B8 magnesium telluride, +1.5% isotropic strain within the (0001) plane; PET-OMAD-S (machine-learned potential); strain energy E_s: 3.460 meV atom⁻¹; mean in-plane stress σ_∥ (positive = tensile): 1.409 GPa
Sc₆SeTe₈ in P3m1, trigonal, +2% isotropic strain within the (0001) plane; rev-vdW-DF2; calculated energy band gap: 0.5 eV
Al₂TiLa₃O₉ in P3̄m1, trigonal, -3% isotropic strain within the (112̄0) plane; r2SCAN; density of electronic states g(E) within roughly 0.4 eV on either side of the Fermi level: 0.156 states/eV per atom; spin polarization near the Fermi level: 69.81 %; maximum site-projected spin moment: 0.664 Bohr magnetons; strain energy E_s: 21.02 meV atom⁻¹; mean in-plane stress σ_∥ (positive = tensile): -12.50 GPa
MnGa2Al6 in P-62m, P-62m order with 67% unlike pairs; HSE06 (remark: not the ground state; doubtful); calculated energy band gap: 0.0 eV
Ta2MoSi5C8 in R3m; BEEF-vdW (remark: doubtful: it includes the strain energy of another functional's geometry); formation energy from the elements: 0.0 eV atom⁻¹
In₈CoSc₂ in P4/mmm, tetragonal; MACE-MPA-0 (machine-learned potential); atomic volume: 22 Å3/atom
AuAgSn4 in Fd-3m; r2SCAN; density ρ: 8.498 g/cm3; mean distance to the closest neighbouring atom: 2.912 Å; cell length a: 13.46 Å
La₂SbSe in Fd3̄m, cubic; SevenNet-0 (machine-learned potential); isotropic shear modulus μ (Hill approximation): 19.32 GPa; E_Hill: 52.23 GPa; maximum zone-centre phonon frequency ω_max of the modelled cell: 143.7 cm⁻¹; energy relative to the ordered P4/mmm structure: -38.05 meV atom⁻¹; Poisson's ratio from the Hill-averaged bulk and shear moduli: 0.352; polycrystalline longitudinal elastic wave velocity v_l: 3.678 km s⁻¹
LiAlZr2O6 in Pmm2; PBEsol; atomic volume: 13 Å3/atom
C10H8BrN3O2 in P21/m, -2% biaxial strain in the (001) plane; TPSSh; calculated energy band gap: 3.1 eV
RbKHgSb in P-6m2; SevenNet-l3i5 (machine-learned potential); lowest optical phonon frequency at Γ (imaginary shown as negative): 24.02 cm⁻¹
Sn8Pb in I4/mmm; HSE06 (remark: doubtful); density of electronic states g(E) within roughly 0.2 eV on either side of the Fermi level: 0.443 states/eV per atom
GaMn₂AgTe₄ in I4̄2m, tetragonal; HSE06 (remark: not the ground state); maximum site-projected spin moment: 4.467 Bohr magnetons
SnC2O4 in C2/c, -0.5% biaxial strain in the (001) plane; r2SCAN+rVV10 (remark: doubtful); hole effective mass (harmonic mean over directions): 1.557 m₀
SnAlFe₁₄ in Cmmm, orthorhombic, -1% isotropic strain within the (010) plane; HSE06; density of electronic states g(E) within roughly 0.4 eV on either side of the Fermi level: 0.337 states/eV per atom; spin polarization near the Fermi level: -46.78 %; maximum site-projected spin moment: 3.030 Bohr magnetons
ZnMnCaF₆ in P312, trigonal; HSE06; formation energy from the elements: -3.2 eV atom⁻¹
ordered Ba₀.₅Ca₁.₅SnSb₂ in C2, monoclinic; mBEEF; density of electronic states g(E) within roughly 0.2 eV on either side of the Fermi level: 0.352 states/eV per atom
Ba4Ni in Pm-3m; HISS; bulk elastic modulus: 13 GPa
HfIn₂MgN₄ in P2/m, monoclinic; PBEsol; electron band mass: 0.26 m₀
InAl₂GaCo₃ in C2/m, monoclinic, -3% isotropic strain within the (001) plane; PBEsol; cell length a: 5.615 Å; b-axis lattice constant: 8.005 Å; c: 4.910 Å; density ρ: 7.446 g/cm3; mean distance to the closest neighbouring atom: 2.445 Å; minimum first-shell distance around Ga: 2.445 Å
CaInSn in P63/mmc, at 2 GPa; r2SCAN+SOC; atomic volume: 26 Å3/atom
Pt₁₅Fe₄Mn in P4/mmm, tetragonal; PET-OMat-S (machine-learned potential); bulk elastic modulus: 201 GPa
La2Ir3RhGe4 in P-4m2; LDA; calculated energy band gap: 0.0 eV
Al₃Ni₂Fe in P4/mmm, tetragonal; PET-OMat-S (machine-learned potential); formation energy from the elements: -0.6 eV atom⁻¹
InAuPdZr in F4̄3m, cubic; PBEsol (remark: without LO-TO splitting); highest optical phonon frequency at Γ: 156 cm⁻¹
In₂Co₂Pd₃ in C2/m, monoclinic, +3% isotropic strain within the (100) plane; PBEsol (remark: doubtful: the average over energy may be far from the value at the Fermi level itself, and can even change the other way); density of electronic states g(E) within roughly 0.2 eV on either side of the Fermi level: 0.880 states/eV per atom
ordered CoGa₀.₈Al₀.₂ in P4/mmm, tetragonal, uniaxial strain ε = +0.75% along [110]; LDA (remark: doubtful: the average over energy may be far from the value at the Fermi level itself, and can even change the other way); density of electronic states g(E) within roughly 0.2 eV on either side of the Fermi level: 0.635 states/eV per atom
C₁₂H₁₆Cl₂AuN₄O₂ in P1̄, triclinic, at 2 GPa; r2SCAN+D3(BJ); cell length a: 3.566 Å; b-axis lattice constant: 7.716 Å; c: 12.21 Å; density ρ: 2.584 g/cm3; mean distance to the closest neighbouring atom: 1.240 Å; minimum first-shell distance around Cl: 2.515 Å
Bi₂OsLiO₆ in R3, rhombohedral; r2SCAN (remark: doubtful); hole effective mass (harmonic mean over directions): 2.618 m₀
Sr₂B₂SiO₇ in P4̄2₁m, tetragonal; r2SCAN; atomic volume: 11 Å3/atom
strontium iron niobate in C2/m, monoclinic, uniaxial strain ε = +2.4% along [010]; r2SCAN (remark: not the ground state); maximum site-projected spin moment: 4.057 Bohr magnetons; strain energy E_s: 5.224 meV atom⁻¹; longitudinal stress in uniaxial tension (+) or compression (−): 5.533 GPa
Sc₂Si₄O₁₁ in P1̄, triclinic, at 6 GPa; evGW0@r2SCAN; calculated energy band gap: 7.6 eV